First-principles data

## reduced-density amorphous InGaZnO4 (ρ = 5.53 g cm⁻³), O atom (bonded to 2 In and 1 Ga; 3.05 Å from the defect) at interstitial H (charge -1; as H on metal; nearest metals In at 1.8 Å, In at 2.0 Å, In at 3.3 Å, Zn at 3.4 Å and Ga at 3.4 Å)
r²SCAN results
remark: such values missed their lab check; a learned potential made the glass; usually not the lowest form at this charge
C_Q (e²qQ/h) of ¹⁷O: 2.61 MHz
ηQ: 0.76

## transfer of the cyclic CCHCHCHCH ligand from adsorbed Rh(cyclo[CCHCHCHCH])(CH2CHCHCH2) to the Rh(111) surface, giving Rh(CH2CHCHCH2)* and cyclo[CCHCHCHCH]*
rev-vdW-DF2 results
remark: this method puts whole depositions too far uphill
reaction energy with each species adsorbed separately: 0.96 eV

## w-Al0.67Sc0.33N:(Ca,O) with Ca substituting 2.08% of cations and O substituting 2.08% of anions, no applied stress, one quasirandom Al31Sc16CaN47O supercell, single-domain homogeneous reversal by way of the h-BN-type structure
LDA results
remark: the same calculation in r2SCAN+rVV10 missed its lab check; real films switch at far lower fields
forward intrinsic coercive field (maximum-slope estimate from the switching path): 8.1 MV/cm
intrinsic switching field from the maximum slope of the energy path, backward: 8.3 MV/cm

## amorphous Ga2O3, Ga atom (neighbours O at 1.84, 1.85, 1.89 and 1.91 Å; nearest metal Ga at 3.01 Å; 4.41 Å from the defect) at an O vacancy holding one H (charge 0; as H on metal; the missing O was bonded to 3 Ga; nearest metals Ga at 1.8 Å, Ga at 1.8 Å, Ga at 2.5 Å, Ga at 3.1 Å and Ga at 3.4 Å)
LAK on r²SCAN geometries results
remark: not checked against measurements; a learned potential made the glass; the isotropic part lacks core polarization; this form is never the stable one in HSE06
a_iso for ⁶⁹Ga: 89.0 MHz
⁶⁹Ga principal hyperfine coupling (smallest in magnitude): 84.0 MHz
intermediate-magnitude principal value of the ⁶⁹Ga hyperfine tensor: 85.0 MHz
largest-magnitude principal value of the ⁶⁹Ga hyperfine tensor: 97.0 MHz

## gaseous triethylantimony (SbEt3), Sb atom (bonded to 3 C), in the isolated-molecule limit
r²SCAN on r²SCAN+rVV10 geometries results
ground-state Bader charge of Sb: 1.00 e
final-state Bader charge of Sb, including the core-hole charge: 1.09 e

## gaseous AlMe2(StBu), name: (tert-butanethiolato)dimethylaluminium
ωB97M-V without VV10//ωB97X-D3(BJ) results
remark: not checked against measurements
α_iso (static, electronic): 18.7 Å³

## gaseous CH3OO, name: methylperoxyl radical
ωB97M-V//ωB97X-D3(BJ) results
remark: the ion is at best metastable
positive-ion energy change on relaxing from the neutral's geometry: -0.44 eV

## adlayer of RuCp on Ru(10-15), surface cell area 1.69 nm²
rev-vdW-DF2 results
work function at an adsorbate density of 2.4 nm⁻²: 3.87 eV
Bader net charge per adsorbed species (mean) at 2.4/nm²: 0.00 e
work function at an adsorbate density of 3.0 nm⁻²: 3.67 eV
Bader net charge per adsorbed species (mean) at 3.0/nm²: -0.05 e
work function at an adsorbate density of 3.5 nm⁻²: 3.68 eV
Bader net charge per adsorbed species (mean) at 3.5/nm²: -0.10 e

## wurtzite Al0.75Sc0.25N containing 16.7 at.% gallium relative to total cations, (0001) layer biaxially strained by 0%, one quasi-random Al28Sc12Ga8N48 structure, one polar domain
GGA-PBEsol results
remark: the same calculation in r2SCAN+rVV10 missed its lab check
substrate-clamped piezoelectric constant d33,f in the out-of-plane direction: 8.73 pm/V

## amorphous phase of In-Ga-Zn-O with 1:1:2 cation stoichiometry, mean spectrum of 8 random O atoms, defect-free, melt-quenched sample 2, broadened by 1 eV, energy scale aligned to the experimental peak of ZnO
r²SCAN with a full core hole results
remark: not checked against measurements; a learned potential made the glass
O K-edge XAS cross section at the maximum of the sole peak: 0.91 Mb

## the gas-phase dissociation YCl3(CO)⁻ → YCl3⁻ + CO
ωB97M-V//ωB97X-D3(BJ) results
remark: not checked against measurements
D(0 K): 0.94 eV

## amorphous phase of In-Ga-Zn-O with 5:1:6 cation stoichiometry, In atom (bonded to 5 O; 3.91 Å from the defect) at an O vacancy holding one H (charge +1; as H on metal; the missing O was bonded to 2 In and 2 Zn; nearest metals Zn at 1.9 Å, In at 2.0 Å, In at 2.2 Å, Zn at 2.4 Å and Zn at 3.0 Å)
r²SCAN results
remark: not checked against measurements; a learned potential made the glass; without the cell's charged background, about 0.2 eV higher per unit of positive charge; with the core hole its sign may differ
In 1s XPS binding energy shift (initial-state approximation) referenced to the mean of all In sites in the defect-free film: 0.39 eV
initial-state In 1s core-level binding energy shift relative to the same atom in the defect-free structure: -0.02 eV

## isolated Mg⁰–Tc⁰ atom pair, lowest-lying state found, unrestricted orbitals
scalar-relativistic r²SCAN results
⟨S²⟩ value at R = 0.2 Å: 0.78
⟨S²⟩ value at R = 0.25 Å: 0.75
⟨S²⟩ value at R = 0.3 Å: 0.75
⟨S²⟩ value at R = 0.35 Å: 0.76
⟨S²⟩ value at R = 0.4 Å: 0.76
⟨S²⟩ value at R = 0.45 Å: 0.75

## rutile GeO2 in P42/mnm, No. 136, As-on-Ge substitution, charge -1, atom: O with 2 Ge at 1.84 to 1.85 Å and 1 As at 2.03 Å, 2.0 Å from the defect
r²SCAN results
ground-state Bader charge of O: -1.26 e
defect-induced change in the Bader charge on oxygen: 0.03 e

## amorphous In-Ga oxide (In:Ga = 1:1), O atom (bonded to 1 In and 2 Ga at 1.84 to 2.10 Å), defect-free, quenched sample 4
HSE06 on r²SCAN geometries results
remark: such values missed their lab check; a learned potential made the glass
C_Q (e²qQ/h) of ¹⁷O: 5.69 MHz

## GaAs in F-43m, No. 216, 1/2[1-10](111) slip, shuffle-type slip, both in-plane axes shortened by 2%
PBEsol on r²SCAN geometries results
remark: not checked against measurements
unstable stacking-fault energy, also relaxed sideways: 998 mJ/m²